pristine (111) facet of Rh, ordered monolayer of the phosphonic acid C10H6F17O3P (R-PO(OH)2 → RPO3* + H2, R = 1H,1H,2H,2H-perfluorodecyl), grafting density 2.3 molecules/nm², 1 per simulation cell by rev-vdW-DF2 (remark: this kind of calculation missed its lab check; such tilts were far too large) -> chain tilt angle from the surface normal 56 degrees
bare rutile TiO2(110), ordered monolayer of the phosphonic acid C18H39O3P (R-PO(OH)2 → RPO3H* + H*, R = octadecyl, H* on a surface anion), grafting density 2.61 molecules/nm², 1 per simulation cell by rev-vdW-DF2 (remark: this kind of calculation missed its lab check; sensitive to the slab's thickness; such tilts were far too large) -> chain tilt angle from the surface normal 62 degrees
bare Al(111), ordered monolayer of the carboxylic acid C13H23F3O2 (R-COOH → RCOO* + ½ H2, R = 12,12,12-trifluorododecyl), 4.84 molecules per nm², 1 per cell by rev-vdW-DF2 (remark: this kind of calculation missed its lab check; such tilts were far too large) -> chain tilt angle from the surface normal 34 degrees
bare α-Al2O3(1-102), ordered monolayer of the carboxylic acid C13H26O2 (R-COOH → RCOO* + H*, R = dodecyl, H* on a surface anion), 4.11 molecules per nm², 1 per cell by rev-vdW-DF2 (remark: this kind of calculation missed its lab check; such tilts were far too large) -> chain tilt angle from the surface normal 46 degrees
pristine (0001) facet of Ru, ordered monolayer of the phosphonic acid C10H6F17O3P (R-PO(OH)2 → RPO3H* + ½ H2, R = 1H,1H,2H,2H-perfluorodecyl), grafting density 2.65 molecules/nm², 1 per simulation cell by rev-vdW-DF2 (remark: this kind of calculation missed its lab check; such tilts were far too large) -> chain tilt angle from the surface normal 50 degrees
bare Nb(110), ordered monolayer of the carboxylic acid C5H10O2 (R-COOH → RCOO* + ½ H2, R = butyl), 4.34 molecules per nm², 1 per cell by rev-vdW-DF2 (remark: this kind of calculation missed its lab check; such tilts were far too large; a carboxylate has bent over, and binds through its carbon too) -> chain tilt angle from the surface normal 46 degrees
bare Ag(111), ordered monolayer of the phosphonic acid C11H25O3P (R-PO(OH)2 → RPO3H* + ½ H2, R = undecyl), 4.63 molecules per nm², 1 per cell by rev-vdW-DF2 (remark: this kind of calculation missed its lab check; such tilts were far too large) -> chain tilt angle from the surface normal 38 degrees
clean monoclinic WO3(001), ordered monolayer of the carboxylic acid C7HF5O2 (R-COOH → RCOO* + H*, R = pentafluorophenyl, H* on a surface anion), grafting density 1.84 molecules/nm², 1 per simulation cell by rev-vdW-DF2 (remark: this kind of calculation missed its lab check; such tilts were far too large; protons moved, so the layer isn't quite the equation's product) -> chain tilt angle from the surface normal 54 degrees